crystal, symmetry, case, functional, remark, result
SiC, F-43m, "interstitial He at the C core of the Lomer edge dislocation, Burgers vector 1/2⟨110⟩, line along ⟨110⟩, glide plane (001), core structure: 5/7 ring, one defect per 12.3 Å of line", HSE06 on r2SCAN geometries, not checked against measurements; the crystal between the cell's cores is strongly sheared, "thermodynamically stable defect charge state at the core, midgap Fermi level 0.00 e; equilibrium charge state q in the bulk for E_F = E_VBM + E_g/2 0.00 e"
cubic gallium phosphide GaP, "F-43m, #216", "P-core undissociated 60° dislocation with Ni on the Ga site,, Burgers vector 1/2⟨110⟩, line along ⟨110⟩, glide plane (111), core structure: glide set, with a 5/7 ring and a single period, one defect per 15.4 Å of line", HSE06 on r2SCAN geometries, not checked against measurements, "thermodynamically stable defect charge state at the core, midgap Fermi level 1 e; equilibrium charge state q in the bulk for E_F = E_VBM + E_g/2 -1 e; charge transition level ε(0/-1) in the bulk, relative to the VBM 0.38 eV; charge transition level ε(-1/-2) in the bulk, relative to the VBM 1.64 eV"
cubic Si, "Fd-3m, #227", "Ga_Si at the perfect screw dislocation, Burgers vector 1/2⟨110⟩, line along ⟨110⟩, core structure: glide set, reconstructed with a double period, one defect per 15.4 Å of line", HSE06 on r2SCAN geometries, not checked against measurements, "thermodynamically stable defect charge state at the core, midgap Fermi level -1 e; equilibrium charge state q in the bulk for E_F = E_VBM + E_g/2 -1 e"
Ge, Fd-3m, "Mn on Ge's site at the 30° Shockley partial, Burgers vector 1/6⟨112⟩, line along ⟨110⟩, glide plane (111), core structure: glide set, with its core atoms paired along the line, one defect per 16.1 Å of line", HSE06 on r2SCAN geometries, not checked against measurements; an electronic state is unsure, "thermodynamically stable defect charge state at the core, midgap Fermi level -1 e; equilibrium charge state q in the bulk for E_F = E_VBM + E_g/2 -2 e; charge transition level ε(+1/0) in the bulk, relative to the VBM 0.00 eV; charge transition level ε(0/-1) in the bulk, relative to the VBM 0.16 eV; charge transition level ε(-1/-2) in the bulk, relative to the VBM 0.33 eV"
extra Sn atom in OSG (SiCOH) with a CH3:Si ratio of 1:3, -, midgap Fermi level, HSE06 on r2SCAN geometries, not checked against measurements; the glass is a bond-switching model; a higher charge may be more stable; no lower charge was tried, lowest-energy charge state 1 e
cubic zinc selenide ZnSe, "F-43m, #216", "V_Se at the Se core of the 30° Shockley partial dislocation, b = (1/6)⟨112⟩, line along ⟨110⟩, gliding on (111), most stable core structure found, 16.0 Å of dislocation line per defect", HSE06 on r2SCAN geometries, not checked against measurements, "thermodynamically stable defect charge state at the core, midgap Fermi level 2 e; equilibrium charge state q in the bulk for E_F = E_VBM + E_g/2 2 e; charge transition level ε(+2/0) in the bulk, relative to the VBM 1.40 eV"